Q: What does r2SCAN with spin–orbit coupling give for holes in Li4Ta3NbO12 (R3)?
A: The Seebeck coefficient (1e+18 cm⁻³ doping, 600 K) is 847 μV/K, the Seebeck coefficient (1e+19 cm⁻³ doping, 600 K) is 649 μV/K, the Seebeck coefficient (1e+20 cm⁻³ doping, 600 K) is 451 μV/K and the Seebeck coefficient (1e+21 cm⁻³ doping, 600 K) is 259 μV/K.

Q: What does HSE06 with spin–orbit coupling give for mobile electrons in ScCu2YO4 (P-3m1)?
A: The Seebeck coefficient (1e+18 cm⁻³ doping, 600 K) is -670 μV/K, the Seebeck coefficient (1e+19 cm⁻³ doping, 600 K) is -472 μV/K, the Seebeck coefficient (1e+20 cm⁻³ doping, 600 K) is -277 μV/K and the Seebeck coefficient (1e+21 cm⁻³ doping, 600 K) is -105 μV/K.

Task: estimate the HSE06 with spin–orbit coupling result for mobile electrons in anti-CdCl2-type Cs2O.
Answer: Seebeck coefficient (1e+18 cm⁻³ doping, 600 K) -460 μV/K, Seebeck coefficient (1e+19 cm⁻³ doping, 600 K) -266 μV/K and Seebeck coefficient (1e+20 cm⁻³ doping, 600 K) -102 μV/K

Q: What does r2SCAN with spin–orbit coupling give for mobile electrons in Cs3BAs2 (C2/c)?
A: The Seebeck coefficient (1e+18 cm⁻³ doping, 600 K) is -623 μV/K, the Seebeck coefficient (1e+19 cm⁻³ doping, 600 K) is -426 μV/K, the Seebeck coefficient (1e+20 cm⁻³ doping, 600 K) is -236 μV/K and the Seebeck coefficient (1e+21 cm⁻³ doping, 600 K) is -74 μV/K.

Q: What does HSE06 with spin–orbit coupling give for valence-band holes in CdCu2O4 (I4_1/a)?
A: The Seebeck coefficient (1e+18 cm⁻³ doping, 600 K) is 763 μV/K, the Seebeck coefficient (1e+19 cm⁻³ doping, 600 K) is 564 μV/K, the Seebeck coefficient (1e+20 cm⁻³ doping, 600 K) is 367 μV/K and the Seebeck coefficient (1e+21 cm⁻³ doping, 600 K) is 175 μV/K.

Task: estimate the HSE06 with spin–orbit coupling result for electrons in Cu4TiSe4 (I-42m).
Answer: Seebeck coefficient (1e+18 cm⁻³ doping, 600 K) -695 μV/K, Seebeck coefficient (1e+19 cm⁻³ doping, 600 K) -497 μV/K, Seebeck coefficient (1e+20 cm⁻³ doping, 600 K) -302 μV/K and Seebeck coefficient (1e+21 cm⁻³ doping, 600 K) -136 μV/K

Task: estimate the r2SCAN with spin–orbit coupling result for electrons in SrAlSi5O2N7 (P1).
Answer: Seebeck coefficient (1e+18 cm⁻³ doping, 600 K) -486 μV/K, Seebeck coefficient (1e+19 cm⁻³ doping, 600 K) -291 μV/K and Seebeck coefficient (1e+20 cm⁻³ doping, 600 K) -119 μV/K

Q: What does HSE06 with spin–orbit coupling give for mobile electrons in wurtzite ZnO (P6_3mc)?
A: The Seebeck coefficient (1e+18 cm⁻³ doping, 600 K) is -406 μV/K, the Seebeck coefficient (1e+19 cm⁻³ doping, 600 K) is -216 μV/K and the Seebeck coefficient (1e+20 cm⁻³ doping, 600 K) is -72 μV/K.